## hexagonal Os (10$\bar{1}$0) (P6$_3$/mmc, No. 194), 16.6 Å slab model cut between planes separated by 1.58 Å, positions optimized in a (1×1) cell, osmium site 0.66 Å deeper than the outermost atom
DFT (r2SCAN) results
remark: r2SCAN probably overstates the clean faces' magnetism
outward relaxation relative to the bulk-terminated position: 0.01 angstrom
lateral displacement relative to the bulk-terminated position: 0.00 angstrom
Bader charge: -0.03 e
minimum Os-Os distance: 2.639 angstrom
local magnetic moment: 0.07 μB

## hexagonal Co (P6$_3$/mmc, No. 194), step along the [$\bar{1}$2$\bar{1}$0] direction, of the type produced by an offcut toward (0001), on the (10$\bar{1}$1)-oriented surface, one-layer step derived from non-reconstructed vicinal (10$\bar{1}$2), 5.5 Å terraces capped by a narrowly spaced plane pair, energetically preferred edge termination at the PBEsol level, its lowest-coordination site being Co with 7 nearest neighbors, results for the Co atom having 11 neighbors inside a 2.92 Å radius
DFT (PBEsol) results
outward displacement from the bulk position normal to the vicinal surface: 0.05 angstrom
average change from bulk in the lengths of bonds to neighboring atoms: -0.3 %
centroid of the occupied d-projected DOS with respect to E$_F$: -2.12 eV
local magnetic moment: 1.54 μB

## orthorhombic Si1 Ti1 (011) (Pnma, No. 62), Si atom 2.29 Å below the outermost atom of a 17.6 Å FeB-type slab (b < c < a), relaxed in 1×1, cleaved between planes 0.62 Å apart, Si-terminated on both faces
DFT (r2SCAN) results
remark: r2SCAN probably overstates the clean faces' magnetism
outward relaxation relative to the bulk-terminated position: -0.02 angstrom
lateral displacement relative to the bulk-terminated position: 0.03 angstrom
Bader charge: -1.35 e
minimum Si-Si distance: 2.336 angstrom
local magnetic moment: 0.00 μB

## cubic N1 Ti1 (Fm$\bar{3}$m, No. 225), open step (edge ∥ [11$\bar{2}$]) on the (111) surface (Ti termination), (243) vicinal surface, unreconstructed, single-layer step, terrace 8.9 Å, lowest-energy edge termination in PBEsol at midway chemical potentials, lowest-coordinated atom Ti with 3 neighbours, +1 N per period w.r.t. bulk and terraces, for Ti with coordination 5 within 2.53 Å
DFT (PBEsol) results
outward displacement from the bulk position normal to the vicinal surface: -0.07 angstrom
average change from bulk in the lengths of bonds to neighboring atoms: -1.4 %
centroid of the occupied d-projected DOS with respect to E$_F$: -3.31 eV

## hexagonal Al1 N1 (10$\bar{1}$4) (P6$_3$mc, No. 186), wurtzite, relaxed 1×1 cell of a 18.1 Å slab, cut between planes separated by 0.38 Å, both sides Al-terminated, on one of the two faces, the Al atom situated 0.14 Å below the outermost atom
DFT (r2SCAN) results
remark: the clean faces are a reconstruction, which may need heat to form; may depend on the slab's thickness
outward relaxation relative to the bulk-terminated position: -0.31 angstrom
lateral displacement relative to the bulk-terminated position: 0.21 angstrom
Bader charge: 2.37 e
shortest Al-N interatomic distance: 1.744 angstrom
local magnetic moment: 0.00 μB

## ScN (Fm-3m), (211) surface, 15.6 Å slab, relaxed in the 1×1 cell, cut between atomic planes 0.92 Å apart, with Sc and N outermost on both sides, for the N atom 0.59 Å below the outermost atom
DFT (r2SCAN) results
remark: may depend on the slab's thickness
outward relaxation relative to the bulk-terminated position: -0.13 angstrom
lateral displacement relative to the bulk-terminated position: 0.01 angstrom
Bader charge: -1.75 e
shortest N-Sc interatomic distance: 1.961 angstrom

## hexagonal In1 N1 (10$\bar{1}$0) (P6$_3$mc, No. 186), wurtzite, 18.4 Å thick slab, relaxed (1×1) surface cell, cleaved between planes 2.05 Å apart, each face terminated by In and N, topmost N atom
DFT (r2SCAN) results
outward relaxation relative to the bulk-terminated position: -0.01 angstrom
lateral displacement relative to the bulk-terminated position: 0.03 angstrom
Bader charge: -1.43 e
shortest N-In interatomic distance: 2.041 angstrom

## tetragonal Ir1 O2 (101) (P4$_2$/mnm, No. 136), rutile phase, relaxed 1×1 slab, thickness 15.5 Å, interlayer spacing at the cut 0.99 Å, O termination on both faces, outermost surface O
DFT (r2SCAN) results
outward relaxation relative to the bulk-terminated position: -0.06 angstrom
lateral displacement relative to the bulk-terminated position: 0.04 angstrom
Bader charge: -0.83 e
shortest O-Ir interatomic distance: 1.876 angstrom

## TiC (Fm-3m), (210) surface, 15.5 Å slab, relaxed in the 1×1 cell, cut between atomic planes 0.97 Å apart, with Ti and C outermost on both sides, for the Ti atom 0.07 Å below the outermost atom
DFT (r2SCAN) results
remark: may depend on the slab's thickness
outward relaxation relative to the bulk-terminated position: -0.11 angstrom
lateral displacement relative to the bulk-terminated position: 0.14 angstrom
Bader charge: 1.68 e
shortest Ti-C interatomic distance: 1.948 angstrom

## cubic Cu3 Pd1 (100) (Pm$\bar{3}$m, No. 221), L12 structure, 18.4 Å slab, relaxed in the 1×1 cell, cut between atomic planes 1.84 Å apart, with Cu outermost on one side and Cu and Pd on the other, on the side cut with Cu and Pd outermost, for the Cu atom 1.85 Å below the outermost atom
DFT (r2SCAN) results
outward relaxation relative to the bulk-terminated position: 0.02 angstrom
lateral displacement relative to the bulk-terminated position: 0.00 angstrom
Bader charge: 0.16 e
minimum Cu-Cu distance: 2.503 angstrom

## tetragonal Au1 Cu1 (111) (P4/mmm, No. 123), L10, slab 15.6 Å, cell 1×1, relaxed, d = 2.23 Å at the cut, Cu,Au termination on both sides, Cu atom 2.22 Å below the outermost atom
DFT (r2SCAN) results
outward relaxation relative to the bulk-terminated position: 0.07 angstrom
lateral displacement relative to the bulk-terminated position: 0.15 angstrom
Bader charge: 0.37 e
shortest Cu-Au interatomic distance: 2.678 angstrom

## tetragonal O2 Ti1 (110) (I4$_1$/amd, No. 141), anatase structure, 16.0 Å slab, relaxed in the 1×1 cell, cut between atomic planes 1.34 Å apart, with Ti and O outermost on both sides, for the outermost O atom
DFT (r2SCAN) results
remark: may depend on the slab's thickness; the clean faces are a reconstruction, which may need heat to form
outward relaxation relative to the bulk-terminated position: -0.12 angstrom
lateral displacement relative to the bulk-terminated position: 1.38 angstrom
Bader charge: -1.03 e
shortest O-Ti interatomic distance: 1.807 angstrom

## cubic Ta (Im$\bar{3}$m, No. 229), kink in the [1$\bar{1}$1]-directed step bounding the (110) terrace, kinked (11 7 $\bar{2}$) surface without reconstruction, kink separation 7.6 Å, terraces of width 9.0 Å, 9-coordinate tantalum atom counting bonds up to 3.41 Å
DFT (PBEsol) results
outward displacement from the bulk position normal to the vicinal surface: -0.21 angstrom
average change from bulk in the lengths of bonds to neighboring atoms: -2.5 %
centroid of the occupied d-projected DOS with respect to E$_F$: -1.60 eV

## trigonal Al3 Ni2 (01$\bar{1}$2) (P$\bar{3}$m1, No. 164), D513 structure, 15.9 Å slab, relaxed in the 1×1 cell, cut between atomic planes 1.83 Å apart, with Ni and Al outermost on both sides, for the outermost Al atom
DFT (r2SCAN) results
remark: the indices depend on the axes' setting, which may be turned 180° about c from the usual one
outward relaxation relative to the bulk-terminated position: 0.17 angstrom
lateral displacement relative to the bulk-terminated position: 0.06 angstrom
Bader charge: 1.54 e
shortest Al-Ni interatomic distance: 2.4 angstrom

## cubic Cu3 Pt1 (100) (Pm$\bar{3}$m, No. 221), L1₂ structure, 18.4 Å slab relaxed in the 1×1 cell, cleaved between planes 1.84 Å apart, mixed Cu–Pt termination on one face and pure Cu on the other, Cu atom 1.81 Å below the outermost atom on the mixed Cu–Pt face
DFT (r2SCAN) results
outward relaxation relative to the bulk-terminated position: 0.02 angstrom
lateral displacement relative to the bulk-terminated position: 0.00 angstrom
Bader charge: 0.26 e
minimum Cu-Cu distance: 2.57 angstrom

## tetragonal O2 Ru1 (100) (P4$_2$/mnm, No. 136), rutile structure, 17.9 Å thick slab, O-terminated on both sides, relaxed in a (1×1) surface cell, cleaved between atomic planes 0.50 Å apart, O atom 2.32 Å below the topmost atom
DFT (r2SCAN) results
outward relaxation relative to the bulk-terminated position: 0.01 angstrom
lateral displacement relative to the bulk-terminated position: 0.01 angstrom
Bader charge: -0.89 e
shortest O-Ru interatomic distance: 1.885 angstrom

## trigonal O2 Si1 (10$\bar{1}$0) (P3$_1$21, No. 152), α-quartz structure, 17.0 Å slab, relaxed in the 1×1 cell, a corrugated cut whose sides interlock by 1.15 Å, with O outermost on both sides, on one of the slab's two faces, for the O atom 1.35 Å below the outermost atom
DFT (r2SCAN) results
remark: the slab may have begun to change phase, so it may depend on the thickness; may depend on the slab's thickness
outward relaxation relative to the bulk-terminated position: -0.51 angstrom
lateral displacement relative to the bulk-terminated position: 1.95 angstrom
Bader charge: -1.61 e
shortest O-Si interatomic distance: 1.63 angstrom

## cubic Ni (Fm$\bar{3}$m, No. 225), loosely packed step along the [11$\bar{2}$] direction on the (111) facet, average over 9-fold coordinated Ni atoms (neighbors within 2.94 Å) on the stepped (243) surface with 7.3 Å wide terraces and unreconstructed single-layer steps
DFT (PBEsol) results
outward displacement from the bulk position normal to the vicinal surface: -0.02 angstrom
average change from bulk in the lengths of bonds to neighboring atoms: -0.7 %
centroid of the occupied d-projected DOS with respect to E$_F$: -1.83 eV
local magnetic moment: 0.68 μB

## cubic Pt3 Ti1 (111) (Pm$\bar{3}$m, No. 221), L12 structure, 15.8 Å slab, relaxed in the 1×1 cell, cut between atomic planes 2.26 Å apart, with Pt and Ti outermost on both sides, for the outermost Pt atom
DFT (r2SCAN) results
outward relaxation relative to the bulk-terminated position: 0.01 angstrom
lateral displacement relative to the bulk-terminated position: 0.03 angstrom
Bader charge: -0.60 e
shortest Pt-Ti interatomic distance: 2.582 angstrom